When Sr4Cu3Ga (No. 25) is calculated with r2SCAN meta-GGA, the lattice parameter a is 4.466 Å, the lattice parameter b is 4.582 Å and the unit-cell parameter c is 11.31 Å.